Simulation summary

| crystal | case | theory | remark | equilibrium defect charge at EF − EV = 0, referenced to the 4H-SiC valence band [e] | stable charge state at the CBM of 4H-SiC [e] |
|---|---|---|---|---|---|
| interstitial O near the interfaces of SiO2 on 4H-SiC(0001) and (000-1) | 0.6 Å into the amorphous SiO2 from interface 2, the C face, (000-1), of 4H-SiC against SiO2, bonded to 1 C + 2 Si at charge +2, bonded to 2 Si at charge -2 | r²SCAN | one site in one model; shallow levels aren't counted | 0.00 | -2 |